First-principles data

1. silicon-rich hydrogenated amorphous silicon nitride (SiN:H) with 13% H (modelled as Si52N56H16), reaction Si-Si + H2 → Si-H + H-Si of one molecule with one Si-Si bond, at one 2.43 Å bond picked as typical, with the attacked Si bonded to 1 H, 2 N and 1 Si, and the leaving Si to 3 N and 1 Si at angles of 91°, 98° and 145° to the bond, in the product: r2SCAN+rVV10 (remark: the glass is a bond-switching model) Si(attacked)–Si(leaving) distance 3.34 Å, r(Si_attacked–H_mol) for the molecule's attacking atom 1.45 Å, distance between the attacking H of the molecule and the transferred H 1.72 Å, interatomic distance between the departing Si and the migrating H 1.46 Å